{"compound": "Br-terminated Si(100)-(2×1) (one Br per dimer atom)", "system": "etch step (*Si)2(*SiBr)SiBr + H2O(g) + H2O(g) → (*Si)2(*SiBr)Si(OH) + HBr(g) + H2O(g) (H2O replacing Br, with a second H2O as the proton's relay), computational cell spanning 1.18 nm² in the surface plane", "method": "transition-state theory on rev-vdW-DF2//r2SCAN+rVV10", "remark": "r2SCAN+rVV10 missed its lab check on barriers; the products lie above the transition state", "log10 k (k in s⁻¹, reaction from the adsorbed state, 25 °C)": -0.6, "log10 k (k in s⁻¹, reaction from the adsorbed state, 250 °C)": 3.0, "log10 k (k in s⁻¹, reaction from the adsorbed state, 600 °C)": 4.7}
{"compound": "Ge(001)-(2×1) with no spectator adsorbates around the reaction site", "system": "reaction Cl* + H* → HCl(g) (recombinative desorption) at facing atoms of two dimer rows (Ge-Cl and Sn-H), cell cross-section 2.56 nm² parallel to the surface", "method": "transition-state theory on RPBE//r2SCAN+rVV10", "remark": "r2SCAN+rVV10 missed its lab check on barriers", "base-10 logarithm of the barrier-crossing rate constant in s⁻¹ at 300 °C": 5.6, "base-10 logarithm of the barrier-crossing rate constant in s⁻¹ at 400 °C": 6.7, "base-10 logarithm of the barrier-crossing rate constant in s⁻¹ at 500 °C": 7.5}
{"compound": "bare (1̄11) surface of monoclinic ZrO₂", "system": "reaction ZnEt2 → ZnEt* + Et* (dissociative adsorption), calculated in a cell of 1.33 square nanometers", "method": "transition-state theory on r2SCAN+rVV10", "remark": "this method missed its lab check on barriers; a lower path may exist; the saddle may be that of another motion", "base-10 logarithm of the forward reaction rate constant (s⁻¹) from the adsorbed complex at 100 °C": 3.4, "base-10 logarithm of the forward reaction rate constant (s⁻¹) from the adsorbed complex at 200 °C": 5.5, "base-10 logarithm of the forward reaction rate constant (s⁻¹) from the adsorbed complex at 300 °C": 6.8, "base-10 logarithm of the forward reaction rate constant (s⁻¹) from the adsorbed complex at 400 °C": 7.7}
{"compound": "hydroxylated monoclinic-phase HfO₂(1̄11) at 2.3 terminal plus 2.3 bridging OH per nm²", "system": "reaction O-H* + SiI4 → O-SiI3* + HI (first ligand exchange), calculated in a cell of 1.31 square nanometers", "method": "transition-state theory on HSE06-D3(BJ)//r2SCAN+rVV10", "remark": "r2SCAN+rVV10 missed its lab check on barriers; a higher saddle may lie on the way; the reference surface relaxed to a lower form; the saddle may be that of another motion; the surface rearranged as it relaxed", "log₁₀(k / s⁻¹), barrier crossed from an intermediate, 100 °C": 4.1, "log₁₀(k / s⁻¹), barrier crossed from an intermediate, 200 °C": 6.0, "log₁₀(k / s⁻¹), barrier crossed from an intermediate, 300 °C": 7.3, "log₁₀(k / s⁻¹), barrier crossed from an intermediate, 400 °C": 8.2}
{"compound": "OH-terminated anatase TiO₂(001) with 4.7 terminal OH groups per nm²", "system": "reaction O-H* + Ti(C5Me5)(OMe)3 → O-Ti(OMe)3* + C5Me5H (first ligand exchange), cell cross-section 1.28 nm² parallel to the surface", "method": "transition-state theory on r2SCAN+rVV10", "remark": "this method missed its lab check on barriers; a barrierless path may exist; a lower path may exist", "log10 of the surface reaction rate constant in s⁻¹, starting from the adsorbed state, at 100 °C": -4.5, "log10 of the surface reaction rate constant in s⁻¹, starting from the adsorbed state, at 200 °C": -0.8, "log10 of the surface reaction rate constant in s⁻¹, starting from the adsorbed state, at 300 °C": 1.6, "log10 of the surface reaction rate constant in s⁻¹, starting from the adsorbed state, at 400 °C": 3.3}
{"compound": "α-cristobalite SiO₂(101) slab with 4.9 single Si–OH groups per square nanometer of surface", "system": "reaction O-H* + SnCl4 → O-SnCl3* + HCl (first ligand exchange), calculated in a cell of 1.63 square nanometers", "method": "transition-state theory on HSE06-D3(BJ)//r2SCAN+rVV10 with a ωB97M-V cluster correction", "remark": "r2SCAN+rVV10 missed its lab check on barriers", "base-10 logarithm of the forward reaction rate constant (s⁻¹) from the adsorbed complex at 300 °C": 4.6, "base-10 logarithm of the forward reaction rate constant (s⁻¹) from the adsorbed complex at 400 °C": 5.7}
{"compound": "H-terminated Ge(100)-(2×1) with one H per dimer atom", "system": "reaction Ge-H* + Hf(NEtMe)4 → Ge-NEtMe* + HfH(NEtMe)3 (ligand's swap with surface hydrogen), cell cross-section 1.28 nm² parallel to the surface", "method": "transition-state theory on r2SCAN+rVV10", "remark": "not checked against measurements; crowded by its periodic images; the products lie above the transition state", "log10 of the surface reaction rate constant in s⁻¹, starting from the adsorbed state, at 100 °C": -0.4, "log10 of the surface reaction rate constant in s⁻¹, starting from the adsorbed state, at 200 °C": 2.4, "log10 of the surface reaction rate constant in s⁻¹, starting from the adsorbed state, at 300 °C": 4.2, "log10 of the surface reaction rate constant in s⁻¹, starting from the adsorbed state, at 400 °C": 5.4}
{"compound": "Si(001)-(2×1) reconstructed surface with no other adsorbates", "system": "reaction CH3* + H* → CH4(g) (recombinative desorption) at facing atoms of two dimer rows (Si-CH3 and Ge-H), calculated in a cell of 2.36 square nanometers", "method": "transition-state theory on rev-vdW-DF2//r2SCAN+rVV10", "remark": "r2SCAN+rVV10 missed its lab check on barriers; a bare dimer is flat rather than buckled in some state; a spin crossing wasn't calculated", "common logarithm of the barrier-crossing rate coefficient in s⁻¹ at 400 °C": -3.7, "common logarithm of the barrier-crossing rate coefficient in s⁻¹ at 600 °C": 0.3, "common logarithm of the barrier-crossing rate coefficient in s⁻¹ at 800 °C": 2.7, "common logarithm of the barrier-crossing rate coefficient in s⁻¹ at 1000 °C": 4.4}
{"compound": "SnF₄ (001)", "system": "ligand transfer F* + AlCl(CH3)2 → Cl* + AlF(CH3)2, which hands Cl to a top Sn atom (originally bonded to 6 F), simulation cell with a 1.65 nm² cross-section parallel to the surface", "method": "transition-state theory on HSE06-D3(BJ)//r2SCAN+rVV10", "remark": "r2SCAN+rVV10 missed its lab check on barriers; a higher saddle may lie on the way; the products lie above the transition state", "log10 of the surface reaction rate constant in s⁻¹ at 150 °C, from the adsorbed state": 8.6, "log10 of the surface reaction rate constant in s⁻¹ at 250 °C, from the adsorbed state": 9.3, "log10 of the surface reaction rate constant in s⁻¹ at 350 °C, from the adsorbed state": 9.8}
{"compound": "InN (101̄0) surface, otherwise clean", "system": "reaction SiH3* → SiH2* + H* (decomposition of an adsorbed fragment; the group's H moves to a surface N atom that is two bonds from its site, and its Si atom bonds to a surface In atom that is three or more bonds from its site) at two bonded surface atoms (In-H and N-SiH3), cell cross-section 1.61 nm² parallel to the surface", "method": "transition-state theory on rev-vdW-DF2//r2SCAN+rVV10", "remark": "r2SCAN+rVV10 missed its lab check on barriers", "base-10 logarithm of the barrier-crossing rate constant in s⁻¹ at 400 °C": 5.2, "base-10 logarithm of the barrier-crossing rate constant in s⁻¹ at 550 °C": 6.6, "base-10 logarithm of the barrier-crossing rate constant in s⁻¹ at 700 °C": 7.5}
{"compound": "hydroxylated α-Al₂O₃(0001), with 15.3 bridging OH per nm²", "system": "reaction O-H* + O-Ti(OH)3* → (O)2Ti(OH)2* + H2O (condensation; following O-H* + TiCl4 → O-TiCl3* + HCl and then O-TiCl3* + H2O → O-TiCl2(OH)* + HCl and then O-TiCl2(OH)* + H2O → O-TiCl(OH)2* + HCl and then O-TiCl(OH)2* + H2O → O-Ti(OH)3* + HCl; the grafted Ti is bonded to one O and two OH of the surface), calculated in a cell of 1.37 square nanometers", "method": "transition-state theory on HSE06-D3(BJ)//r2SCAN+rVV10", "remark": "not checked against measurements; the products lie above the transition state", "common logarithm of the barrier-crossing rate coefficient in s⁻¹ at 100 °C": 6.2, "common logarithm of the barrier-crossing rate coefficient in s⁻¹ at 200 °C": 7.6, "common logarithm of the barrier-crossing rate coefficient in s⁻¹ at 300 °C": 8.5, "common logarithm of the barrier-crossing rate coefficient in s⁻¹ at 400 °C": 9.1}
{"compound": "bare Nb(110)", "system": "reaction Ti(NMe2)4 → Ti(NMe2)3* + NMe2* (dissociative adsorption), 1.23 nm² cell", "method": "transition-state theory on r2SCAN+rVV10", "remark": "this method missed its lab check on barriers; its electronic state is in doubt", "log10 of the surface reaction rate constant in s⁻¹, starting from the adsorbed state, at 100 °C": 6.5, "log10 of the surface reaction rate constant in s⁻¹, starting from the adsorbed state, at 200 °C": 7.8, "log10 of the surface reaction rate constant in s⁻¹, starting from the adsorbed state, at 300 °C": 8.6, "log10 of the surface reaction rate constant in s⁻¹, starting from the adsorbed state, at 400 °C": 9.2}
{"compound": "BaF₂ (111)", "system": "ligand transfer F* + BCl3 → Cl* + BFCl2, which hands Cl to a top Ba atom (originally bonded to 7 F), simulation cell with a 1.48 nm² cross-section parallel to the surface", "method": "transition-state theory on HSE06-D3(BJ)//r2SCAN+rVV10", "remark": "r2SCAN+rVV10 missed its lab check on barriers; a lower path may exist; the products lie above the transition state; the saddle may be that of another motion", "log10 of the surface reaction rate constant in s⁻¹ at 150 °C, from the adsorbed state": 8.0, "log10 of the surface reaction rate constant in s⁻¹ at 250 °C, from the adsorbed state": 9.0, "log10 of the surface reaction rate constant in s⁻¹ at 350 °C, from the adsorbed state": 9.7}
{"compound": "β-Si₃N₄(0001) with a mixed termination of 6.0 NH₂ nm⁻² and 6.0 NH nm⁻²", "system": "etch step (*N)2SiF2 + HCl(g) + NH3(g) → (*N)SiClF2 + *NH + NH3(g) (HCl breaking the Si-N back bond, with NH3 as the proton's relay; once the site has reacted with 1 HF; the site also has a dative bond to *NH2), computational cell spanning 1.50 nm² in the surface plane", "method": "transition-state theory on rev-vdW-DF2//r2SCAN+rVV10", "remark": "r2SCAN+rVV10 missed its lab check on barriers; a higher saddle may lie on the way; other bonds change too; the saddle covers only a later part of the step", "log10 k (k in s⁻¹, reaction from the adsorbed state, 25 °C)": -34.9, "log10 k (k in s⁻¹, reaction from the adsorbed state, 250 °C)": -15.2, "log10 k (k in s⁻¹, reaction from the adsorbed state, 600 °C)": -4.7}
{"compound": "otherwise clean GaAs(111)A-2×2", "system": "reaction C2H5* + H* → C2H6(g) (recombinative desorption) at two bonded surface atoms (Ga-C2H5 and As-H), 1.66 nm² cell", "method": "transition-state theory on RPBE//r2SCAN+rVV10", "remark": "r2SCAN+rVV10 missed its lab check on barriers; a higher saddle may lie on the way", "base-10 logarithm of the barrier-crossing rate constant in s⁻¹ at 400 °C": 3.0, "base-10 logarithm of the barrier-crossing rate constant in s⁻¹ at 550 °C": 4.8, "base-10 logarithm of the barrier-crossing rate constant in s⁻¹ at 700 °C": 6.1}
{"compound": "GaAs (110) surface, otherwise clean", "system": "reaction H* + H* → H2(g) (recombinative desorption) at two bonded surface atoms (Al-H and As-H), cell cross-section 1.35 nm² parallel to the surface", "method": "transition-state theory on RPBE//r2SCAN+rVV10", "remark": "r2SCAN+rVV10 missed its lab check on barriers; a higher saddle may lie on the way", "base-10 logarithm of the barrier-crossing rate constant in s⁻¹ at 400 °C": 5.0, "base-10 logarithm of the barrier-crossing rate constant in s⁻¹ at 550 °C": 6.5, "base-10 logarithm of the barrier-crossing rate constant in s⁻¹ at 700 °C": 7.5}
{"compound": "AlAs (110) surface, otherwise clean", "system": "reaction Al(CH3)2* → AlCH3* + CH3* (decomposition of an adsorbed fragment; the group's CH3 moves to a surface Al atom that is bonded to its site, and its Al atom bonds to a surface As atom that is two bonds from its site) at two bonded surface atoms (Al-CH3 and As-Al(CH3)2), cell cross-section 1.36 nm² parallel to the surface", "method": "transition-state theory on ωB97M-V//r2SCAN+rVV10", "remark": "r2SCAN+rVV10 missed its lab check on barriers; the surface rearranged as it relaxed; this method's largest rise lies between other states", "log₁₀ of the first-order rate constant for crossing the barrier from the start of the path, in s⁻¹, at 400 °C": 11.0, "log₁₀ of the first-order rate constant for crossing the barrier from the start of the path, in s⁻¹, at 550 °C": 11.4, "log₁₀ of the first-order rate constant for crossing the barrier from the start of the path, in s⁻¹, at 700 °C": 11.7}
{"compound": "Ti(0001) whose terrace holds 7.6 F atoms per nm²", "system": "etch step *TiF2 + *F → TiF3(g) (the Ti is an adatom, and takes F from the terrace), simulation cell with a 1.19 nm² cross-section parallel to the surface", "method": "transition-state theory on rev-vdW-DF2//r2SCAN+rVV10", "remark": "not checked against measurements; a higher saddle may lie on the way; its electronic state is in doubt; r2SCAN+rVV10's magnetism here may be an artefact; the products lie above the transition state", "log10 of the first-order rate constant k (s⁻¹) for crossing the barrier at 25 °C": -0.7, "log10 of the first-order rate constant k (s⁻¹) for crossing the barrier at 250 °C": 5.4, "log10 of the first-order rate constant k (s⁻¹) for crossing the barrier at 600 °C": 8.6}
{"compound": "adsorbate-free monoclinic WO₃(001)", "system": "reaction H2S → SH* + H* (dissociative adsorption), cell cross-section 1.08 nm² parallel to the surface", "method": "transition-state theory on HSE06-D3(BJ)//r2SCAN+rVV10", "remark": "r2SCAN+rVV10 missed its lab check on barriers", "log10 of the surface reaction rate constant in s⁻¹, starting from the adsorbed state, at 400 °C": 4.2}
{"compound": "GaP (110) surface, otherwise clean", "system": "reaction In(CH3)2* → InCH3* + CH3* (decomposition of an adsorbed fragment; the group's CH3 moves to a surface Ga atom that is three or more bonds from its site, and its In atom bonds to a surface Ga atom that is three or more bonds from its site) at two bonded surface atoms (Ga-CH3 and P-In(CH3)2), cell cross-section 1.25 nm² parallel to the surface", "method": "transition-state theory on r2SCAN+rVV10", "remark": "this method missed its lab check on barriers", "base-10 logarithm of the barrier-crossing rate constant in s⁻¹ at 400 °C": 8.6, "base-10 logarithm of the barrier-crossing rate constant in s⁻¹ at 550 °C": 9.2, "base-10 logarithm of the barrier-crossing rate constant in s⁻¹ at 700 °C": 9.6}
{"compound": "InP (110) surface, otherwise clean", "system": "reaction CH3* + H* → CH4(g) (recombinative desorption) at two bonded surface atoms (In-CH3 and P-H), cell cross-section 1.47 nm² parallel to the surface", "method": "transition-state theory on HSE06-D3(BJ)//r2SCAN+rVV10", "remark": "r2SCAN+rVV10 missed its lab check on barriers; a higher saddle may lie on the way", "base-10 logarithm of the barrier-crossing rate constant in s⁻¹ at 400 °C": -0.4, "base-10 logarithm of the barrier-crossing rate constant in s⁻¹ at 550 °C": 2.1, "base-10 logarithm of the barrier-crossing rate constant in s⁻¹ at 700 °C": 3.8}
{"compound": "LiF (100)", "system": "ligand transfer F* + SiBr(CH3)3 → Br* + SiF(CH3)3, which hands Br to a top Li atom (originally bonded to 5 F), simulation cell with a 1.18 nm² cross-section parallel to the surface", "method": "transition-state theory on ωB97M-V//r2SCAN+rVV10", "remark": "r2SCAN+rVV10 missed its lab check on barriers; the products lie above the transition state", "log10 of the surface reaction rate constant in s⁻¹ at 150 °C, from the adsorbed state": -3.0, "log10 of the surface reaction rate constant in s⁻¹ at 250 °C, from the adsorbed state": 0.0, "log10 of the surface reaction rate constant in s⁻¹ at 350 °C, from the adsorbed state": 2.0}
{"compound": "HfF₄ (100) with one HfF₄ unit added", "system": "ligand transfer F* + Hacac → acac* + HF, which hands acac to the added Hf atom (originally bonded to 6 F), simulation cell with a 1.52 nm² cross-section parallel to the surface", "method": "transition-state theory on rev-vdW-DF2//r2SCAN+rVV10", "remark": "r2SCAN+rVV10 missed its lab check on barriers; a higher saddle may lie on the way; a lower path may exist", "log10 of the surface reaction rate constant in s⁻¹ at 150 °C, from the adsorbed state": -5.7, "log10 of the surface reaction rate constant in s⁻¹ at 250 °C, from the adsorbed state": -2.1, "log10 of the surface reaction rate constant in s⁻¹ at 350 °C, from the adsorbed state": 0.3}
{"compound": "hydroxylated β-Ga₂O₃(010) with a terminal-OH coverage of 5.8 per nm² and a bridging-OH coverage of 5.8 per nm²", "system": "reaction O-H* + GaBr3 → O-GaBr2* + HBr (first ligand exchange), cell cross-section 1.37 nm² parallel to the surface", "method": "transition-state theory on RPBE//r2SCAN+rVV10", "remark": "r2SCAN+rVV10 missed its lab check on barriers; a lower path may exist; the saddle may be that of another motion; this method's largest rise lies between other states", "log k (base 10, s⁻¹) relative to an intermediate as the starting state, T = 100 °C": 6.2, "log k (base 10, s⁻¹) relative to an intermediate as the starting state, T = 200 °C": 7.8, "log k (base 10, s⁻¹) relative to an intermediate as the starting state, T = 300 °C": 8.9, "log k (base 10, s⁻¹) relative to an intermediate as the starting state, T = 400 °C": 9.7}